TaPt8 (space group I4/mmm); PBEsol; DOS within ~0.2 eV of E_F: 0.855 states/eV per atom; Voigt–Reuss–Hill shear modulus: 99.53 GPa; VRH-averaged elastic modulus E: 267.7 GPa; single-crystal elastic constant C11: 422.0 GPa; single-crystal elastic constant C12: 194.6 GPa; single-crystal elastic constant C13: 242.2 GPa
Ti4AuInC2 (space group P-6m2), (11-20) surface, 7.7 Å film; r²SCAN; DOS within ~0.2 eV of E_F: 0.671 states/eV per atom
CoCr2Se4 (001) (space group C2/m), t_film = 16.3 Å; HSE06; DOS within ~0.2 eV of E_F: 0.207 states/eV per atom; spin polarization P close to the Fermi level: 95.29 %; maximum spin magnetic moment on a single atom: 3.279 μB
Ti2Co7, slab cut parallel to the (001) plane, slab thickness of about 12 Å; r²SCAN (remark: doubtful); DOS within ~0.2 eV of E_F: 0.985 states/eV per atom; spin polarization P close to the Fermi level: -44.93 %; maximum spin magnetic moment on a single atom: 1.841 μB
RhCo (space group P-3m1); PBEsol; DOS within ~0.2 eV of E_F: 1.312 states/eV per atom; spin polarization P close to the Fermi level: -19.10 %; maximum spin magnetic moment on a single atom: 1.744 μB
YHf5N6 (space group C2/m), (010) surface, 14.5 Å film; r²SCAN (remark: doubtful); DOS within ~0.2 eV of E_F: 0.353 states/eV per atom
WTiSiGe3 (100) (space group C2), t_film = 4.2 Å; r²SCAN; DOS within ~0.2 eV of E_F: 0.521 states/eV per atom
Ti3Ta2C4 (001) (space group C2/m), t_film = 19.6 Å; r2SCAN+SOC; DOS within ~0.2 eV of E_F: 0.398 states/eV per atom
BaIrP (001) (space group Cmce), t_film = 11.5 Å; r2SCAN+SOC; DOS within ~0.2 eV of E_F: 0.714 states/eV per atom
Ru (space group R-3m); SG4; DOS within ~0.2 eV of E_F: 0.860 states/eV per atom; mean carrier speed at the Fermi energy: 5.394 10⁵ m/s
TaW3N4 (space group P-6m2); LDA; DOS within ~0.2 eV of E_F: 0.420 states/eV per atom
TiAl8 (001) (space group I4/mmm), t_film = 7.8 Å; PBEsol; DOS within ~0.2 eV of E_F: 0.635 states/eV per atom
TaMo (010) (space group C2/m), t_film = 6.8 Å; PBEsol; DOS within ~0.2 eV of E_F: 1.073 states/eV per atom
MgIn8, slab cut parallel to the (001) plane, slab thickness of about 10 Å; HSE06 (remark: doubtful); DOS within ~0.2 eV of E_F: 0.328 states/eV per atom
Ti4Mo (space group I4/m), (100) surface, 10.7 Å film; r2SCAN+D3(BJ)-ATM; DOS within ~0.2 eV of E_F: 1.476 states/eV per atom
Ti4SnC2P (11-20) (space group P-6m2), t_film = 4.7 Å; HSE06; DOS within ~0.2 eV of E_F: 0.401 states/eV per atom